DFT results

crystal  symmetry  system  theory  theoretical band gap [eV]
TiTa2Nb3  P4/mmm, #123  +3% [110] uniaxial strain  PBEsol  0.00